Computed values

Formula	Space group	Theory	Result
RbPTeO5	P-1	r2SCAN meta-GGA	formation energy -1.94 eV/atom
Ga3Pt4PdY2	P-4m2	r2SCAN meta-GGA	field gradient Vzz (Y) 5.43 ×10²¹ V/m²; field gradient's asymmetry (Y) 0.21; field gradient Vzz (Pd) -3.64 ×10²¹ V/m²; field gradient's asymmetry (Pd) 0.00; quadrupole coupling size (Pd) 58.0 MHz; highest NQR line (Pd) 17.4 MHz
PuLiCs2Cl6	Fm-3m	r2SCAN+U	other spins edge below the valence band top 1.70 eV; other spins edge above the conduction band bottom 1.68 eV
Ag3La3Sb4	I-43d	r2SCAN+rVV10	bulk modulus 72 GPa
Cu2Pd3Fe	P4/mmm	r2SCAN meta-GGA	interband ε2 (3 eV) 11; interband ε2 (5 eV) 5.3
Ti2InSr3O9	P-3m1	r2SCAN meta-GGA	electrons per atom (filled shells, In 5s) 0.5; band centre from the Fermi level (filled shells, In 5s) -5.33 eV; electrons per atom (filled shells, In 5p) 0.7; band centre from the Fermi level (filled shells, In 5p) -3.36 eV; electrons per atom (filled shells, Ti 3d) 2.0; band centre from the Fermi level (filled shells, Ti 3d) -3.02 eV
Y2Cu2O2TeSe	P4mm	r2SCAN meta-GGA	formation energy -2.10 eV/atom
Cu2NaK2Cl6	C2/m	r2SCAN+U+rVV10	states at the Fermi level per eV per atom of its element (Cu 3d) 1.42; states at the Fermi level per eV per atom of its element (Cl 3p) 0.33
Ta2La3O2N5	I4/mmm	r2SCAN shifted to the HSE06 gap	calculated onset above band gap 0.15 eV; onset of direct absorption at 10 per μm 2.63 eV; direct absorption at 589 nm 7.0 per μm; efficiency of an ideal solar cell 0.5 μm thick by direct absorption 28.6 %
Rb2Np2TiS6	C2/m	r2SCAN+rVV10	states at Fermi level with spin-orbit coupling 0.36 per eV per atom
AuGe2	C2/c	r2SCAN meta-GGA	bulk modulus 70 GPa
GaRuCoNb	F-43m	r2SCAN meta-GGA	permittivity at 633 nm (ε1) 18; permittivity at 633 nm (ε2) 17